Simulation summary

When interstitial Ge in diamond-cubic Ge (Fd-3m) (at the measured lattice, charge +1, spin 1/2, about Cs symmetry, nucleus: Ge with 4 Ge at 2.41 to 2.44 Å, 7.33 Å from the atom with the most spin) is calculated with PBEsol on HSE06 geometries (remark: this charge is never the stable one; the isotropic part lacks core polarization), the ⁷³Ge Fermi contact hyperfine interaction is -7.75 MHz and the anisotropic ⁷³Ge hyperfine coupling constant b (A∥ = a + 2b) is -1.14 MHz.
When a Si vacancy defect in zinc blende Si0.5Ge0.5 (F-43m) (an ordered alloy, charge -2, spin 1, about C3v symmetry, nucleus: Ge with 4 Si at 2.40 to 2.41 Å, 4.1 Å from the atom with the most spin, mean of 3 alike) is calculated with r2SCAN on HSE06 geometries (remark: the ground state is unsure; the isotropic part lacks core polarization), the ⁷³Ge Fermi contact hyperfine interaction is -4.17 MHz and the anisotropic ⁷³Ge hyperfine coupling constant b (A∥ = a + 2b) is -0.74 MHz.